## cubic perovskite TlNiF₃ [Pm3̄m], (110)-plane biaxial strain: +2%
DFT (LDA) results
largest atomic spin magnetic moment: 1.527 μ_B

## Sc2Ge2O7 [P43212]
OFR2 results
remark: doubtful: it includes the strain energy of another functional's geometry
E_form: -2.60 eV per atom

## Cs4CdAs2 [R-3m]
DFT-PBEsol results
remark: doubtful
average high-frequency dielectric constant: 5.589
polarization-averaged long-wavelength refractive index: 2.364

## Be2Zn3S5 [R3m], +1.2% uniaxial strain along [0001]
DFT-HSE06 results
average volume per atom: 17.7 Å³ per atom